Simulation summary

crystal	symmetry	case	functional	remark	result
Ir1 Nb2 O8 Ru1	Imm2, orthorhombic	under biaxial strain of +1.5% in the (001) plane	PBEsol+DMFT	-	largest screened d-shell local moment in the paramagnetic phase 0.807 Bohr magnetons; largest instantaneous d-electron local moment 1.436 Bohr magnetons
Rh7 Sn1	Fm3̄m, cubic	-	GFN1-xTB (tight binding)	-	mean atomic volume 14.0 A^3/atom
Ca1 O8 P2 Pb1	C2/c, monoclinic	-	DFT (PBEsol)	-	conduction-band effective mass 1.00 m0
Pd1 Sn1 Ti6	P3, trigonal	-	optB88-vdW	doubtful: it includes the strain energy of another functional's geometry	energy relative to the Pm3̄ ordering -25.42 meV atom⁻¹